| Crystal | Case | Method | Remark | Highest stable charge [e] | Lowest stable charge [e] |
|---|---|---|---|---|---|
| sinoite (disilicon dinitride oxide) | pair made of a C substitutional on N and a vacancy on the O sublattice (C$_{N}$–V$_{O}$) | HSE | shallow levels aren't counted | 2 | -2 |